DFT results

[r2SCAN] HfAuCu4 in F-43m: a-axis lattice constant = 6.889 Å, crystal density = 12.79 g/cc, average nearest-neighbor distance = 2.573 Å
[r2SCAN] BaCa3Zn4Ge4 in C2/m, -2.4% uniaxial strain along [001]: a-axis lattice constant = 18.94 Å, b = 4.322 Å, c-axis lattice parameter = 7.272 Å, crystal density = 4.893 g/cc, average nearest-neighbor distance = 2.701 Å, shortest Ca–neighbor distance in the first coordination shell = 3.141 Å
[r2SCAN] InAlN2 in I-42d, -1.5% uniaxial strain along [001]: a-axis lattice constant = 4.735 Å, c-axis lattice parameter = 9.045 Å, crystal density = 5.562 g/cc, average nearest-neighbor distance = 1.961 Å, shortest In–neighbor distance in the first coordination shell = 2.164 Å, distance from In to its farthest first-shell neighbor = 2.164 Å
[r2SCAN] ordered CaHf0.5Zr0.5Sb2 in P2/m: a-axis lattice constant = 7.311 Å, b = 4.216 Å, c-axis lattice parameter = 7.698 Å, crystal density = 6.174 g/cc, average nearest-neighbor distance = 2.990 Å, β (conventional cell) = 108.4 degrees
[r2SCAN] CaInN in P4/nmm: a-axis lattice constant = 3.658 Å, c-axis lattice parameter = 8.222 Å, crystal density = 5.097 g/cc, average nearest-neighbor distance = 2.171 Å
[r2SCAN] ordered Cs1.5K0.5AgP in Pm: a-axis lattice constant = 6.557 Å, b = 6.233 Å, c-axis lattice parameter = 6.872 Å, crystal density = 4.424 g/cc, average nearest-neighbor distance = 3.026 Å, β (conventional cell) = 107.0 degrees
[r²SCAN+rVV10] TiMoSTe3 in Cm: a-axis lattice constant = 6.134 Å, b = 3.543 Å, c-axis lattice parameter = 13.62 Å, crystal density = 6.267 g/cc, average nearest-neighbor distance = 2.635 Å, avg. distance from Mo to its 6 NNs = 2.721 Å
[r2SCAN] ordered Cs0.5Rb0.5LaO2 in P-6m2, biaxial ε_∥ = +1.5%, (0001) plane: a-axis lattice constant = 3.807 Å, c-axis lattice parameter = 13.31 Å, crystal density = 5.567 g/cc, average nearest-neighbor distance = 2.636 Å, shortest Rb–neighbor distance in the first coordination shell = 3.021 Å, distance from Rb to its farthest first-shell neighbor = 3.021 Å